DFT results

Formula	Space group	Method	Remark	ΔE<sub>f</sub> [eV atom⁻¹]
GeSiCSn	Pmm2	PET-OMat-S (machine-learned potential)	-	0.42
intermetallic NiAg	R-3m	r2SCAN meta-GGA	doubtful: it includes the strain energy of another functional's geometry	0.34